Simulation summary

According to transition-state theory on r²SCAN+rVV10 (no better than guessing on published processes), the initial uptake of trimethylindium with no inhibitor on clean molybdenum (110) versus OH-terminated amorphous Al2O3 (7.2 OH/nm²) (precursor at 10 Pa) (remark: this method missed its lab check on sticking probabilities; first steps on ideal surfaces, not a film's selectivity; one patch of a glass that a learned potential made; the slab has a lower form; this approach missed its lab check on selectivity; uptake on Mo(110) may be too high) has a log10 of the ratio of the uptake rate on Mo(110) to that on Al2O3 at 150 °C of 0.0, a log10 of the ratio of the uptake rate on Mo(110) to that on Al2O3 at 250 °C of 0.0 and a log10 of the ratio of the uptake rate on Mo(110) to that on Al2O3 at 350 °C of 0.0.